We ran ωB97M-V//r²SCAN+rVV10 on tetrakis(dimethylamido)hafnium adsorbed on a full inhibitor layer of trimethoxy(propyl)silane (bound by Si(nPr)(OMe)3 + H* → SiC5H13O2* + CH4O; 2.8 per nm²) on amorphous SiO2 with 4.1 OH per nm² (1.45 nm² cell) (remark: not checked against measurements; one patch of a glass that a learned potential made; the slab has a lower form) and found that its molecular adsorption energy (negative if bound) is -0.76 eV.
We ran HSE06-D3(BJ)//r²SCAN+rVV10 on WF6 adsorbed on a full inhibitor layer of bis(dimethylamino)dimethylsilane (bound by SiMe2(NMe2)2 + H* → SiC4H12N* + C2H7N; 1.8 per nm²), less one molecule per cell, on OH-terminated amorphous Al2O3 (7.2 OH nm⁻²) (slab cell with a surface area of 1.11 nm²) (remark: not checked against measurements; includes a rearrangement of the surface; one patch of a glass that a learned potential made; the slab has a lower form) and found that its molecular adsorption energy (negative if bound) is -1.05 eV.
When tris(dimethylamino)silane adsorbed on a full inhibitor layer of (dimethylamino)trimethylsilane (bound by SiMe3(NMe2) → SiC5H14N* + ½ H2; 1.9 per nm²), less one molecule per cell, on bare Ru(0001) slab (slab cell with a surface area of 1.57 nm²) is calculated with optB88-vdW//r²SCAN+rVV10 (remark: not checked against measurements), the molecular adsorption energy (negative if bound) is -1.55 eV.
When HfCl4 adsorbed on a full inhibitor layer of N,N-dimethylaniline (bound by PhNMe2 → C8H10N* + ½ H2; 2.0 per nm²), less one molecule per cell, on bare W(110) slab (slab cell with a surface area of 1.48 nm²) is calculated with rev-vdW-DF2//r²SCAN+rVV10 (remark: not checked against measurements), the molecular adsorption energy (negative if bound) is -3.16 eV.
When pentakis(dimethylamido)tantalum adsorbed on TiN(111), with a full layer of O in the places of the next N, and H on one O in three (0.93 nm² cell) is calculated with RPBE//r²SCAN+rVV10 (remark: not checked against measurements), the molecular adsorption energy (negative if bound) is 0.76 eV.
We ran optB88-vdW//r²SCAN+rVV10 on bis(acetylacetonato)dioxomolybdenum adsorbed on beta-Si3N4 (0001) with 6.0 OH and 6.0 NH groups per nm² (slab cell with a surface area of 1.50 nm²) (remark: not checked against measurements; the slab has a lower form) and found that its molecular adsorption energy (negative if bound) is -1.55 eV.
We ran rev-vdW-DF2//r²SCAN+rVV10 on (cyclopentadienyl)tris(dimethylamido)hafnium adsorbed on a full inhibitor layer of 2,2,6,6-tetramethyl-3,5-heptanedione (enol) (bound by Hthd → C11H19O2* + ½ H2; 1.3 per nm²) on bare Cu(111) slab (slab cell with a surface area of 1.48 nm²) (remark: not checked against measurements; the inhibitors move aside, over an unknown barrier) and found that its molecular adsorption energy (negative if bound) is -0.78 eV.
When 1-hexene adsorbed on amorphous HfO2 with 6.7 OH per nm² (1.19 nm² cell) is calculated with r²SCAN+rVV10 (remark: not checked against measurements; one patch of a glass that a learned potential made), the molecular adsorption energy (negative if bound) is -0.88 eV.